Calculated properties

With r2SCAN with semicore states, we obtain for a Zn atom (bonded to 4 O at 1.95 to 2.01 Å) in amorphous ternary oxide containing indium and zinc in a mole ratio of 1 to 3 (sample 7, generated by quenching, no defect introduced) (remark: such values missed their lab check; a learned potential made the glass; the sign means little, as η is near 1) a ⁶⁷Zn quadrupolar coupling constant C_Q of -13.4 MHz.
Calculations on the reaction Mo(C6H6)2* → Mo(C6H6)* + C6H6* on Mo(110) precovered with 11.4 O per nm² (1.75 nm² cell) with r2SCAN+rVV10//rev-vdW-DF2 (remark: this method puts whole depositions too far uphill; includes a transfer of charge that depends on the cell, and is probably overstated; the layer rearranges into a higher form than its reference, and a lower one may exist; the layer has a lower arrangement that the search missed) yield a reaction energy E_rxn, non-interacting separate adsorbates of -1.14 eV.
With transition-state theory on r2SCAN+rVV10, we obtain for the etch step (*Ge)2GeF2 + HF(g) + NH3(g) → (*Ge)GeF3 + *GeH + NH3(g) (HF breaking the Ge-Ge back bond, with NH3 as the proton's relay; once the site has reacted with 1 HF) on Ge(100)-(2×1), with one H on each dimer atom (1.28 nm² cell) (remark: this method missed its lab check on barriers) a log₁₀ of the surface reaction rate constant k (s⁻¹) from the adsorbed state at 25 °C of -11.1, a log₁₀ of the surface reaction rate constant k (s⁻¹) from the adsorbed state at 250 °C of -1.1 and a log₁₀ of the surface reaction rate constant k (s⁻¹) from the adsorbed state at 600 °C of 4.3.
Calculations on interstitial O at the (11-21)[1-100] symmetric tilt grain boundary in hcp Ti (GB coverage: 1 O/(0.25 nm²), loading: tension along the GB normal, T: 0 K, lateral lattice: fixed, bicrystal: 36 sites, min. width: 5.1 Å, GB spacing: 13 Å, strain reference: clean bicrystal length) with r2SCAN (remark: a lower structure of the boundary may exist; the cell's two boundaries interact; the boundary hardly binds this guest, so it's unlikely to reach this coverage) yield a most-stretched Ti–Ti bond length at 0% strain of 2.88 Å and a maximum void radius (center to nearest nucleus) at 0% strain of 2.0 Å.
With r2SCAN with semicore states, we obtain for a Ga atom (bonded to 4 O at 1.84 to 1.89 Å) (the 2nd highest in coupling of 3 such) in amorphous ternary oxide containing indium and gallium in a mole ratio of 1 to 5 (sample 3, generated by quenching, no defect introduced) (remark: such values missed their lab check; a learned potential made the glass) a ⁷¹Ga QCC (C_Q) of 11.5 MHz.
Calculations on F-segregated Ru(0001)/α-quartz SiO₂(0001) coincidence interface, O-terminated (area per solute 0.82 nm², supercell with 13:4 surface cells, rotation angle 13.9°, in-plane strains in SiO₂ of -0.9% and -0.9%) with RPBE (remark: not checked against measurements; an idealized interface, with no sites tried inside the SiO2; a lower, rearranged form isn't counted; may depend strongly on the coverage) yield a lowest segregation energy, referenced to a substitutional site in bulk Ru (negative values favour segregation) of -3.79 eV.
Calculations on the band of the Si-O stretch of OH bonded to Si (mixed with the motion of the slab's own bonds; 3 modes per cell) at the reacting site before the step Hf-O-H* + ZnEt2 → Hf-O-ZnEt* + C2H6 (earlier: HfCl4 binds at O-H and loses Cl as HCl, then H2O replaces the grafted group's Cl with OH, releasing HCl (three times)) on (101) surface of α-cristobalite SiO₂ with 4.9 Q³ silanols/nm² (A_cell = 1.6 nm²) with rev-vdW-DF2 yield a mean bond distance of the stretching bonds of 1.633 Å.
With DD-RSH-CAM, we obtain for a Ba_Sn center in inverse spinel Zn₂SnO₄ in No. 91 (remark: a further charge may be stable) a q_min (lowest stable charge state) of -2 e.